First-principles data

Crystal & Symmetry & Functional & Reaction energy for loss of solid Li₂O [eV per formula unit] \\
\hline
Li₂SnO₃ & C2/m, No. 12 & r²SCAN & 0.79 \\